Computed values

non-crystalline SiO2 with 4.1 surface OH groups per square nanometer, reaction [C4H9O3P]H* + HfI4 → [C4H9O3P]HfI3* + HI at a full inhibitor layer of butylphosphonic acid (bound by BuPO3H2 + OH* → PC4H10O3* + H2O; 3.4 per nm²), slab cell with a surface area of 1.45 nm²; r2SCAN+rVV10 (remark: one patch of a glass that a learned potential made; the slab has a lower form); H–I distance between the reacting atoms in the transition state 1.79 Å; Hf–O distance between the reacting atoms in the transition state 2.17 Å; O–H distance between the reacting atoms in the transition state 1.36 Å; Hf–I distance between the reacting atoms in the transition state 3.64 Å
amorphous HfO2 with 6.7 OH per nm², reaction O-H* + HfI4 → O-HfI3* + HI at a full inhibitor layer of ethanol (bound by EtOH + OH* → C2H5O* + H2O; 5.9 per nm²), less one molecule per cell,, 1.19 nm² cell; r2SCAN+rVV10 (remark: an unconfirmed saddle; one patch of a glass that a learned potential made); H–I distance between the reacting atoms in the transition state 1.68 Å; Hf–O distance between the reacting atoms in the transition state 1.89 Å; O–H distance between the reacting atoms in the transition state 1.65 Å; Hf–I distance between the reacting atoms in the transition state 4.26 Å